Simulation summary

When HgZnSeTe [R3m] is calculated with RPBE, the formation enthalpy is -0.43 eV atom⁻¹.